We ran r²SCAN on tetragonal Li<sub>2</sub>ZnSiTe<sub>4</sub>(101) surface [I-42m, No. 121] and found that its ionisation energy is 4.94 eV. When the (210) surface of monoclinic strontium gallium antimonide (SrGa<sub>2</sub>Sb<sub>2</sub>) [P2/m, No. 10] is calculated with r²SCAN, the ionisation energy is 3.94 eV. We ran r²SCAN+rVV10 on the (001) surface of NaCu2O2 [Pnma] and found that its ionisation energy is 3.29 eV. We ran r²SCAN on tetragonal Ga<sub>2</sub>GeS(110) surface [I-42d, No. 122] and found that its ionisation energy is 5.13 eV.